Crystal	Case	Method	Remark	Energy of the transition state relative to the neutral dangling bond alone and NH3 in the gas [eV]
SiO2 on Si0.75Ge0.25(001) pseudomorphic to Si	Si dangling bond (backed by two Si and one Ge, a centre of the Pb family) near the interface, 0.9 Å into the Si0.75Ge0.25 from interface 1, total charge 0, reaction: Si• + NH3 → Si-NH2 + H	LC-ωPBE	one path at one site in one model; the bonds that change differ from those named; the released atom ends up bonded, not free; may include a change elsewhere in the stack; not checked against measurements	0.96